Simulation summary

According to hybrid DFT (HSE06), a neutral N vacancy (site 1 of 3) in Sc6N5 (C2/m) (33-atom cell, Sc-rich) (remark: doubtful: it includes the strain energy of another functional's geometry) has a defect formation energy of 0.37 eV. According to DFT-PBEsol, the (10-10) surface of Sc3Au2CuZn3 (P-62m) (6.1 Å film) has a vacuum work function of 3.56 eV. According to DFT (r2SCAN), CdHg₄Zn₃Te₈ (cadmium mercury zinc telluride) (Cm, #8) has a length of lattice vector a of 7.824 Å, a b of 4.517 Å and a cell parameter along the c axis of 29.80 Å. At the MS2 level, H2CoSO5 (C2/c) shows a highest spin moment of any atom of 2.736 μ_B. At the hybrid DFT (HSE06) level, the (010) face of AgBi₂FO₃ (P2₁/m, #11) (5.3-Å-thick slab) shows a valence band maximum below the vacuum level of 5.95 eV. According to PET-MAD-S 1.6 (machine-learned potential), SrMg2Zn2 (I4/mmm) has a ΔEf of -0.21 eV per atom. According to DFT (r2SCAN), the (010) surface of TiTa2Mo (Immm) (6.9 Å film) has a mean nearest-neighbor separation of 2.676 Å, an extent of the slab's atomic coordinates along the surface normal of 4.520 Å and a minimum interatomic distance of 2.640 Å. According to DFT-PBEsol, the Pd_Au defect in BaAu₂Ga₂ intermetallic (I4/mmm, #139) (1-in-10 replacement) has an electronic DOS in a window of about ±0.4 eV centered on the Fermi energy of 0.531 states/eV per atom. According to hybrid DFT (HSE06), the (100) surface of Pb2SeTe (Pmn21) (6.8 Å film) has a mean nearest-neighbor separation of 2.849 Å, an extent of the slab's atomic coordinates along the surface normal of 4.523 Å and a minimum interatomic distance of 2.621 Å. At the DFT-PBEsol level, the (010) surface of GaNbO4 (P2/c) (11.1 Å film) shows a surface energy of 1.15 J/m2. At the r2SCAN+D3(BJ) level, the (112̄0) face of RbScTe₂ (rubidium scandium telluride) (P6₃/mmc, #194) (4.3-Å-thick slab) shows a CBM depth below vacuum of 2.92 eV. At the HSEsol level, the (010) surface of Sc4N2Se3 (C2/m) (7.3 Å film) shows a valence band maximum below the vacuum level of 5.34 eV. According to TASK, the (112̄0) face of AuAlS₂ (gold aluminum sulfide) (R3̄m, #166) (12.3-Å-thick slab) has a CBM depth below vacuum of 3.17 eV. At the DFT-PBEsol level, the (11-20) surface of Sc3HfPd4 (R-3m) (11.6 Å film) shows a surface energy of 1.40 J/m2. At the DFT (LDA) level, the neutral V_Si defect (site 4 of 9) in SnSi₃ (tin silicide) (P3m1, #156) (simulation box of 36 atoms) shows an electronic DOS in a window of about ±0.4 eV centered on the Fermi energy of 0.213 states/eV per atom. At the hybrid DFT (HSE06) level, In2Al3As3Sb2 (Imm2) shows a calculated maximum bandgap in the neighbourhood of the Fermi energy of 1.017 eV and a calculated energy of the lowest unoccupied state relative to the highest occupied state of 1.017 eV. At the DFT-PBEsol level, the (110) face of HfTiCu intermetallic (P4/nmm, #129) (10.8-Å-thick slab) shows a calculated band-gap energy of 0.00 eV. At the DFT-PBEsol level, the Sb_Sn defect in Mg₃Au₄Sn intermetallic (Im3̄m, #229) (1-in-4 replacement) shows a substitution energy E_sub of 0.45 eV. According to DFT (r2SCAN), Y₂TaNb₃Ge₄ (yttrium tantalum niobium germanide) (C222, #21) has a crystal density of 7.913 g/cm³, a mean nearest-neighbor separation of 2.678 Å, a length of lattice vector a of 5.701 Å, a b of 11.99 Å, a cell parameter along the c axis of 5.700 Å and an average distance from Ta to its 8 nearest neighbors of 2.763 Å. According to rev-vdW-DF2, the (100) face of MgMo₂Si₂ (magnesium molybdenum silicide) (P4/mbm, #127) (9.9-Å-thick slab) has an electronic DOS in a window of about ±0.2 eV centered on the Fermi energy of 0.754 states/eV per atom. At the MS1 level, the La_Hf defect in scheelite GeHfO₄ (1-in-4 replacement) shows a M_tot per cell of 1 μ_B and a highest spin moment of any atom of 0.247 μ_B. At the DFT (r2SCAN) level, As₁₁Co₆La₆Ni₆P (C222, #21) shows a length of lattice vector a of 5.947 Å, a b of 17.86 Å and a cell parameter along the c axis of 9.399 Å. At the DFT (r2SCAN) level, the neutral Hᵢ defect in Ca₂Pt₃AlGe₄ (calcium platinum aluminum germanide) (P4̄m2, #115) (simulation box of 30 atoms) shows a displacement d_max of the most displaced host atom of 0.360 Å. At the DFT (r2SCAN) level, Cr substituting for W in WMoO4 (P-6m2) (under +2% of biaxial strain in the (0001) plane, 1 in 4) (remark: doubtful: it includes the strain energy of another functional's geometry) shows a substitution energy E_sub of 1.21 eV.